First-principles data

When neutral N in an interstitial position (Nᵢ) in AgSb₃ in R3̄m (52 atoms/cell) is calculated with GGA-PBEsol, the density of states within about 0.4 eV of the Fermi level is 0.449 states/eV per atom.
We ran GGA-PBEsol on Sr2ZnPAs in P21/m and found that its lowest optical phonon at the zone centre (negative if imaginary) is 52.29 cm⁻¹.
We ran MS0 on a neutral Au-on-Mg antisite defect (Au_{Mg}) in BaMgAu in P6̄m2 (24 atoms/cell) and found that its density of states within about 0.4 eV of the Fermi level is 0.692 states/eV per atom.
We ran GGA-PBEsol on a neutral Ni vacancy (next to 6 Mn, 4 Ni and 2 Pt) in Mn5PtNi6 in Pmmm (24-atom cell) and found that its mean outward shift of the defect site's first shell of neighbours is -0.030 Å and its largest shift of a host atom is 0.165 Å.